Crystal; observed; Theory; Intrinsic resistivity at 300 K [micro-ohm cm]
V2AlC MAX phase; resistivity 25 μΩ cm (211 MAX phase, 300 K); DFT (PBEsol); 17